First-principles data

amorphous mixed oxide of indium, gallium and zinc in the atomic proportions 3:2:1, Ga atom (bonded to 4 O at 1.83 to 1.88 Å) (the higher in coupling of 2 such), non-defective cell, melt-quench realization 3 by HSE06 on r2SCAN geometries (remark: such values missed their lab check; a learned potential made the glass; the sign means little, as η is near 1) → ⁷¹Ga quadrupolar coupling constant C_Q -19.1 MHz
amorphous Ga2O3, Ga atom (neighbours O at 1.82, 1.83 and 1.94 Å; H at 1.55 Å; nearest metal Ga at 2.84 Å; 1.55 Å from the defect) at an O vacancy holding two H (charge 0; as two H on metals; the missing O was bonded to 3 Ga; nearest metals Ga at 1.7 Å, Ga at 2.1 Å, Ga at 2.9 Å, Ga at 3.2 Å and Ga at 3.5 Å) by HSE06 on r2SCAN geometries (remark: such values missed their lab check; a learned potential made the glass; the sign means little, as η is near 1) → ⁷¹Ga quadrupolar coupling constant C_Q 25.2 MHz, EFG asymmetry parameter η 0.98
amorphous In-Ga mixed oxide with a molar In-to-Ga ratio of 1:2, Ga atom (bonded to 4 O; 3.40 Å from the defect) at interstitial H (charge -1; as H on metal; nearest metals Ga at 1.7 Å, In at 2.1 Å, Ga at 2.5 Å, Ga at 3.1 Å and Ga at 3.4 Å) by DFT-r2SCAN (remark: such values missed their lab check; a learned potential made the glass; usually not the lowest form at this charge) → ⁷¹Ga quadrupolar coupling constant C_Q 16.2 MHz, EFG asymmetry parameter η 0.40
amorphous mixed oxide of indium, gallium and zinc in the atomic proportions 2:3:1, Ga atom (bonded to 4 O; 2.69 Å from the defect) at interstitial H (charge -1; as H on metal; nearest metals Ga at 1.5 Å, Ga at 2.5 Å, Ga at 2.7 Å, In at 2.9 Å and In at 3.2 Å) by LAK on r2SCAN geometries (remark: such values missed their lab check; a learned potential made the glass; usually not the lowest form at this charge) → ⁷¹Ga quadrupolar coupling constant C_Q 8.7 MHz
amorphous mixed oxide of indium, gallium and zinc in the atomic proportions 1:4:1, Ga atom (with a share of the trapped electrons; neighbours O at 1.83, 1.90 and 1.91 Å; nearest metal In at 2.64 Å; 1.48 Å from the defect) at an O vacancy (charge 0; the missing O was bonded to 1 In, 1 Ga and 1 Zn; nearest metals Ga at 1.5 Å, In at 1.8 Å, Zn at 2.5 Å, Ga at 3.3 Å and Ga at 3.5 Å) by HSE06 on r2SCAN geometries (remark: such values missed their lab check; a learned potential made the glass) → ⁷¹Ga quadrupolar coupling constant C_Q -17.1 MHz, EFG asymmetry parameter η 0.51
amorphous In-Ga mixed oxide with a molar In-to-Ga ratio of 1:1, Ga atom (bonded to 4 O; 3.73 Å from the defect) at an O vacancy (charge +2; the missing O was bonded to 1 In and 2 Ga; nearest metals In at 2.4 Å, Ga at 2.9 Å, In at 3.3 Å, Ga at 3.4 Å and Ga at 3.5 Å) by HSE06 on r2SCAN geometries (remark: such values missed their lab check; a learned potential made the glass; includes a lasting rearrangement of the glass) → ⁷¹Ga quadrupolar coupling constant C_Q 8.9 MHz
amorphous Ga-Zn mixed oxide with a molar Ga-to-Zn ratio of 5:1, Ga atom (neighbours O at 1.82, 1.84, 1.89 and 1.90 Å; nearest metal Ga at 3.06 Å; 2.35 Å from the defect) at interstitial H (charge +1; as a hydroxyl; nearest metals Ga at 2.4 Å, Ga at 2.5 Å, Ga at 2.7 Å, Ga at 3.1 Å and Ga at 3.4 Å) by LAK on r2SCAN geometries (remark: such values missed their lab check; a learned potential made the glass; includes a lasting rearrangement of the glass) → ⁷¹Ga quadrupolar coupling constant C_Q 16.5 MHz, EFG asymmetry parameter η 0.79
amorphous mixed oxide of indium, gallium and zinc in the atomic proportions 1:2:1, Ga atom (bonded to 4 O; 3.09 Å from the defect) at interstitial H (charge +1; as a hydroxyl; nearest metals Ga at 2.5 Å, Zn at 2.5 Å, Zn at 2.6 Å, In at 2.8 Å and Ga at 3.0 Å) by HSE06 on r2SCAN geometries (remark: such values missed their lab check; a learned potential made the glass) → ⁷¹Ga quadrupolar coupling constant C_Q -14.7 MHz
amorphous Ga-Zn oxide (Ga:Zn = 1:5), Ga atom (bonded to 4 O; 2.54 Å from the defect) at an O vacancy with one H 2.4 Å away (charge -1; as H on metal; the missing O was bonded to 4 Zn; the metals nearest to the vacant site are Zn at 1.6 Å, Zn at 1.6 Å, Zn at 1.8 Å, Zn at 2.3 Å and Zn at 3.2 Å) by HSE06 on r2SCAN geometries (remark: such values missed their lab check; a learned potential made the glass; the structure isn't a minimum in HSE06; it may ionize in a larger cell; metals trap two of the electrons, and in HSE06 such forms are almost never as stable as charge +1) → ⁷¹Ga quadrupolar coupling constant C_Q -15.1 MHz
amorphous In-Ga mixed oxide with a molar In-to-Ga ratio of 1:5, Ga atom (bonded to 4 O at 1.82 to 1.94 Å), non-defective cell, melt-quench realization 8 by DFT-r2SCAN (remark: such values missed their lab check; a learned potential made the glass) → ⁷¹Ga quadrupolar coupling constant C_Q 15.3 MHz, EFG asymmetry parameter η 0.51
amorphous mixed oxide of indium, gallium and zinc in the atomic proportions 2:1:1, Ga atom (bonded to 4 O; 3.10 Å from the defect) at interstitial H (charge +1; as a hydroxyl; nearest metals Ga at 2.3 Å, In at 2.6 Å, In at 2.8 Å, Ga at 3.1 Å and In at 3.2 Å) by DFT-r2SCAN (remark: such values missed their lab check; a learned potential made the glass; includes a lasting rearrangement of the glass) → ⁷¹Ga quadrupolar coupling constant C_Q -9.9 MHz, EFG asymmetry parameter η 0.61
amorphous Ga-Zn mixed oxide with a molar Ga-to-Zn ratio of 2:1, Ga atom (bonded to 4 O; to 5 O without the defect; 2.72 Å from the defect) at interstitial H (charge -1; as a hydroxyl; nearest metals Ga at 2.3 Å, Zn at 2.5 Å, Ga at 2.7 Å, Zn at 2.8 Å and Ga at 2.9 Å) by HSE06 on r2SCAN geometries (remark: such values missed their lab check; a learned potential made the glass; metals trap two of the electrons) → ⁷¹Ga quadrupolar coupling constant C_Q -14.4 MHz
amorphous mixed oxide of indium, gallium and zinc in the atomic proportions 3:1:1, Ga atom (bonded to 4 O; 3.19 Å from the defect) at interstitial H (charge -1; as H on metal; nearest metals In at 1.8 Å, In at 2.0 Å, Ga at 3.2 Å, Zn at 3.3 Å and Ga at 3.5 Å) by HSE06 on r2SCAN geometries (remark: such values missed their lab check; a learned potential made the glass; usually not the lowest form at this charge) → ⁷¹Ga quadrupolar coupling constant C_Q 16.3 MHz
amorphous In-Ga-Zn oxide (In:Ga:Zn = 1:3:6), Ga atom (bonded to 4 O at 1.82 to 1.90 Å), defect-free, quenched sample 6 by DFT-r2SCAN (remark: such values missed their lab check; a learned potential made the glass; the sign means little, as η is near 1) → ⁷¹Ga quadrupolar coupling constant C_Q -10.8 MHz, EFG asymmetry parameter η 0.92
amorphous mixed oxide of indium, gallium and zinc in the atomic proportions 1:3:2, Ga atom (bonded to 4 O at 1.78 to 1.88 Å), non-defective cell, melt-quench realization 8 by DFT-r2SCAN (remark: such values missed their lab check; a learned potential made the glass) → ⁷¹Ga quadrupolar coupling constant C_Q -18.9 MHz, EFG asymmetry parameter η 0.48
amorphous Ga-Zn mixed oxide with a molar Ga-to-Zn ratio of 1:1, Ga atom (bonded to 4 O at 1.81 to 1.89 Å), non-defective cell, melt-quench realization 4 by DFT-r2SCAN (remark: such values missed their lab check; a learned potential made the glass) → ⁷¹Ga quadrupolar coupling constant C_Q 16.7 MHz, EFG asymmetry parameter η 0.69
amorphous mixed oxide of indium, gallium and zinc in the atomic proportions 1:1:4, Ga atom (bonded to 4 O; 3.69 Å from the defect) at interstitial H (charge +1; as a hydroxyl; nearest metals Zn at 2.4 Å, In at 2.5 Å, Zn at 2.5 Å, In at 2.6 Å and Zn at 2.7 Å) by HSE06 on r2SCAN geometries (remark: such values missed their lab check; a learned potential made the glass; includes a lasting rearrangement of the glass) → ⁷¹Ga quadrupolar coupling constant C_Q -28.7 MHz
amorphous Ga-Zn mixed oxide with a molar Ga-to-Zn ratio of 1:2, Ga atom (bonded to 4 O; 2.80 Å from the defect) at an O vacancy holding one H (charge -1; as H on metal; the missing O was bonded to 1 Ga and 2 Zn; nearest metals Zn at 1.3 Å, Zn at 2.0 Å, Ga at 2.7 Å, Ga at 3.2 Å and Ga at 3.4 Å) by LAK on r2SCAN geometries (remark: such values missed their lab check; a learned potential made the glass; metals trap two of the electrons, and in HSE06 such forms are almost never as stable as charge +1) → ⁷¹Ga quadrupolar coupling constant C_Q 18.0 MHz
amorphous mixed oxide of indium, gallium and zinc in the atomic proportions 5:1:6, Ga atom (bonded to 4 O at 1.82 to 1.88 Å), non-defective cell, melt-quench realization 6 by DFT-r2SCAN (remark: such values missed their lab check; a learned potential made the glass) → ⁷¹Ga quadrupolar coupling constant C_Q -9.1 MHz, EFG asymmetry parameter η 0.18
amorphous In-Ga oxide (In:Ga = 2:1), Ga atom (bonded to 5 O; 3.11 Å from the defect) at interstitial H (charge -1; as H on metal; nearest metals In at 1.8 Å, In at 1.8 Å, Ga at 3.0 Å, Ga at 3.1 Å and In at 3.3 Å) by LAK on r2SCAN geometries (remark: such values missed their lab check; a learned potential made the glass; usually not the lowest form at this charge) → ⁷¹Ga quadrupolar coupling constant C_Q 25.0 MHz
amorphous mixed oxide of indium, gallium and zinc in the atomic proportions 3:1:2, Ga atom (bonded to 4 O; 2.92 Å from the defect) at an O vacancy holding two H (charge 0; as two H on metals; the missing O was bonded to 2 In, 1 Ga and 1 Zn; nearest metals In at 2.0 Å, In at 2.2 Å, Ga at 2.3 Å, Zn at 2.8 Å and Ga at 3.3 Å) by HSE06 on r2SCAN geometries (remark: such values missed their lab check; a learned potential made the glass; includes a lasting rearrangement of the glass) → ⁷¹Ga quadrupolar coupling constant C_Q -19.7 MHz